Computed values

crystal; symmetry; system; method; remark; (2+/0) defect level above the top of the valence band [eV]; (2+/0) defect level below the bottom of the conduction band [eV]; (0/-) defect level above the top of the valence band [eV]; (0/-) defect level below the bottom of the conduction band [eV]; (-/2-) defect level above the top of the valence band [eV]; (-/2-) defect level below the bottom of the conduction band [eV]
α-quartz SiO2; P3221; interstitial C; r²SCAN with HSE06 band edges; "a lower state may be missing; the host's gap may be too narrow"; 2.76; 5.04; 5.47; 2.33; 6.93; 0.86